CI3F in Pnma, at 3 GPa; DFT (LDA) (remark: doubtful); directionally averaged hole effective mass (harmonic mean) 0.942 m₀
trigonal Cs2NaCrI6 in #164; DFT (r2SCAN); directionally averaged hole effective mass (harmonic mean) 1.117 m₀; maximum local spin moment 3.220 Bohr magnetons
Pb7S6Te in R-3m; DFT (r2SCAN) (remark: doubtful); directionally averaged hole effective mass (harmonic mean) 0.161 m₀
monoclinic C4H9NO4Se in #7, 4 GPa; r²SCAN+D3(BJ); directionally averaged hole effective mass (harmonic mean) 1.391 m₀
CdZnHfSe4 in I-4; TPSS; directionally averaged hole effective mass (harmonic mean) 1.149 m₀
rhombohedral Li2PbF6 (lithium hexafluoroplumbate(IV)) in #146; DFT (r2SCAN) (remark: doubtful); directionally averaged hole effective mass (harmonic mean) 5.198 m₀
monoclinic BaAl2ZrO6 in #14, 10 GPa; DFT (r2SCAN); directionally averaged hole effective mass (harmonic mean) 1.500 m₀
theta-aluminium oxide, shear strain of +3.38% between the [100] and [010] directions; WC; directionally averaged hole effective mass (harmonic mean) 3.810 m₀; E_strained − E_unstrained 3.835 meV atom⁻¹; shear stress 3.840 GPa